DFT results

[DFT (r2SCAN)] AcInGe(103) surface in Imma: work function = 3.8 eV
[DFT (PBE)] CrSi2 (chromium disilicide) in I4/mmm, (101) slab, spin-unpolarized: work function = 4.9 eV [lab value: CrSi2 (P6222): work function 3.78 eV]
[DFT (r2SCAN)] ThRhBC(111) surface in P4/nmm: work function = 3.4 eV
[DFT (PBE)] VSb2 (vanadium diantimonide) in I4/mcm, (101) slab: work function = 4.2 eV
[DFT (PBE)] PaIr3 in Pm-3m, (111) surface: work function = 4.3 eV
[DFT (r2SCAN)] BaNi12B6(11-23) surface in R-3m, spin-unpolarized: work function = 4.3 eV
[DFT (PBE)] BaAu2Ge2(100) surface in I4/mmm: work function = 3.8 eV
[DFT (r2SCAN)] Er5Pt4 in R-3m, (10-17) surface: work function = 3.2 eV
[DFT (PBE)] ThNi2(001) surface in I4/mmm, spin-unpolarized: work function = 2.8 eV
[DFT (r2SCAN)] Cu2Ga2Al in P-3m1, (01-12) surface: work function = 4.5 eV
[r2SCAN+rVV10] Hf2ReAu(110) surface in Fm-3m: work function = 4.4 eV
[DFT (r2SCAN)] La2Ni2In(041) surface in Cmmm, spin-unpolarized: work function = 2.9 eV
[DFT (PBE)] La2Si in I4/mcm, (211) surface: work function = 3.1 eV
[DFT (r2SCAN)] LaNi2Si2 in I4/mmm, (001) surface, no spin: work function = 1.7 eV
[DFT (r2SCAN)] Ni2TaAl in Fm-3m, (111) surface, no spin: work function = 4.6 eV
[DFT (PBE)] LaIr2B2(010) surface in Fddd: work function = 4.0 eV